First-principles data

With PBEsol on r2SCAN geometries, we obtain for the recoil ejection of HfBr3 from the surface of clean amorphous HfO2 after addition of HBr at 7.5 nm⁻² (collective outward surface-normal kick of HfBr3, 2 Hf-Br and 1 Hf-O substrate bonds, Hf 1.29 Å below the highest atom, 1.19 nm² cell, 0 K) (remark: not checked against measurements; a learned potential made the glass) a frozen-atom removal energy (to take neutral HfBr3 far away with every atom frozen) of 6.84 eV.
With PBEsol on r2SCAN geometries, we obtain for the recoil ejection of SiF3 from the surface of HF-treated Si(110) (starting termination of one H per top Si, uptake of 4.8 HF per nm²) (whole SiF3 group kicked along the outward surface normal, 1 Si–Si bond to the surface, group's Si atom 1.43 Å below the topmost atom, 1.25 nm² cell, 0 K) (remark: the same calculation in r2SCAN missed its lab check on differences between elements' cohesive energies) a frozen-atom removal energy (to take neutral SiF3 far away with every atom frozen) of 3.21 eV.
With HSE06 on r2SCAN geometries, we obtain for the recoil ejection of SiF from the surface of β-Si3N4(0001) with 6.0 NH2 and 6.0 NH per nm², then modified (NH2 replaced by F: 0.7 per nm²) (outward momentum normal to the surface imparted to the entire SiF moiety, attached via 3 Si–N bonds with its Si lying 2.32 Å beneath the topmost atom, 1.50 nm² simulation cell, 0 K) (remark: not checked against measurements) a frozen-atom removal energy (to take neutral SiF far away with every atom frozen) of 13.31 eV.
Calculations on the recoil ejection of S from the surface of initially bare Ru(0001), then modified (added S: 1.3 per nm²) (kick along the outward normal to the S atom, which has 3 S-Ru bonds to the surface and is outermost, 0.76 nm² cell at 0 K) with DFT (r2SCAN) (remark: this method missed its lab check on differences between elements' cohesive energies) yield a frozen-atom removal energy (to take neutral S far away with every atom frozen) of 6.06 eV.
Calculations on the recoil ejection of H from the surface of H-passivated Si0.5Ge0.5(100)-2×1 (one H on every dimer atom) after an uptake of 1.6 HF/nm² (topmost H, bonded to 1 surface Ge atom, initial velocity along the outward normal, 1.22 nm² supercell, T = 0 K) with PBEsol on r2SCAN geometries (remark: not checked against measurements) yield a frozen-atom removal energy (to take neutral H far away with every atom frozen) of 3.16 eV.
With RPBE on r2SCAN geometries, we obtain for the recoil ejection of AlF2 from the surface of fluorinated α-Al2O3(0001), with 15.3 bridging F per nm², then modified (O replaced by 2 F: 1.5 per nm²) (outward momentum normal to the surface imparted to the entire AlF2 moiety, attached via 3 Al–F bonds with its Al lying 1.10 Å beneath the topmost atom, 1.37 nm² simulation cell, 0 K) (remark: not checked against measurements) a frozen-atom removal energy (to take neutral AlF2 far away with every atom frozen) of 7.17 eV.
With RPBE on r2SCAN geometries, we obtain for the recoil ejection of GeO from the surface of initially bare Ge(100), with buckled dimers (p(2×2)), then modified (added O: 0.8 per nm²) (kick along the outward normal to the group GeO as a whole with ligands that it shared with its neighbours, which has 2 Ge-Ge and 1 O-Ge bonds to the surface and whose Ge lies 0.07 Å below the highest atom, 1.28 nm² cell at 0 K) (remark: the same calculation in r2SCAN missed its lab check on differences between elements' cohesive energies) a frozen-atom removal energy (to take neutral GeO far away with every atom frozen) of 3.23 eV.
Calculations on the recoil ejection of Cl from the surface of molybdenum (110) (clean starting surface, added chlorine coverage 10.7 nm⁻²) (topmost Cl, bonded to 1 surface Mo atom, initial velocity along the outward normal, 0.84 nm² supercell, T = 0 K) with r2SCAN+rVV10 on r2SCAN geometries (remark: the same calculation in r2SCAN missed its lab check on differences between elements' cohesive energies) yield a frozen-atom removal energy (to take neutral Cl far away with every atom frozen) of 3.55 eV.
With HSE06 on r2SCAN geometries, we obtain for the recoil ejection of O from the surface of bare bixbyite In2O3(111) (recoil of the topmost O atom (3 O-In bonds to the surface) at 50° to the outward normal, random open azimuth, 1.78 nm² supercell at 0 K) (remark: not checked against measurements; not converged with the k-mesh) a frozen-atom removal energy (to take neutral O far away with every atom frozen) of 5.80 eV.
With r2SCAN+rVV10 on r2SCAN geometries, we obtain for the recoil ejection of AlCl from the surface of aluminum (111) (clean starting surface, added chlorine coverage 4.8 nm⁻²) (kick along the outward normal to the group fragment of 1 Al and 1 Cl as a whole with ligands that it shared with its neighbours, which has 9 Al-Al and 1 Cl-Al bonds to the surface and whose Al lies 5.60 Å below the highest atom, 0.83 nm² cell at 0 K) (remark: the same calculation in r2SCAN missed its lab check on differences between elements' cohesive energies) a frozen-atom removal energy (to take neutral fragment of 1 Al and 1 Cl far away with every atom frozen) of 5.35 eV.
With PBEsol on r2SCAN geometries, we obtain for the recoil ejection of As from the surface of initially bare GaAs(110), then modified (added Cl: 3.0 per nm²) (kick along the outward normal to the As atom, which has 2 As-Ga and 1 As-As bonds to the surface and lies 0.50 Å below the highest atom, 1.35 nm² cell at 0 K) (remark: not checked against measurements) a frozen-atom removal energy (to take neutral As far away with every atom frozen) of 5.39 eV.
With r2SCAN+rVV10 on r2SCAN geometries, we obtain for the recoil ejection of O from the surface of initially bare cubic TaN(100), then modified (added O: 10.4 per nm²) (topmost O, bonded to 2 Ta atoms of the slab, initial velocity along the outward normal, 0.77 nm² supercell, T = 0 K) (remark: not checked against measurements) a frozen-atom removal energy (to take neutral O far away with every atom frozen) of 8.86 eV.
With DFT (r2SCAN), we obtain for the recoil ejection of Ga from the surface of bare GaP(110) (kick along the outward normal to the Ga atom, which has 3 Ga-P bonds to the surface and lies 0.60 Å below the highest atom, 1.25 nm² cell at 0 K) (remark: not checked against measurements) a frozen-atom removal energy (to take neutral Ga far away with every atom frozen) of 6.34 eV.
With r2SCAN+rVV10 on r2SCAN geometries, we obtain for the recoil ejection of ZnCl from the surface of wz-ZnO(10-10) (bare, then O exchanged for 2 Cl, 1.5/nm²) (outward normal kick, whole ZnCl moiety with shared ligands, anchored by 2 Zn-O, 1 Zn-Cl and 2 Cl-Zn bonds, Zn 2.85 Å below the highest atom, 1.34 nm² cell, 0 K) (remark: not checked against measurements) a frozen-atom removal energy (to take neutral ZnCl far away with every atom frozen) of 7.51 eV.
With RPBE on r2SCAN geometries, we obtain for the recoil ejection of C from the surface of 4H-SiC(0001), with one H on each top Si atom (kick along the outward normal to the C atom, which has 4 C-Si bonds to the surface and lies 2.10 Å below the highest atom, 0.98 nm² cell at 0 K) (remark: not checked against measurements) a frozen-atom removal energy (to take neutral C far away with every atom frozen) of 12.40 eV.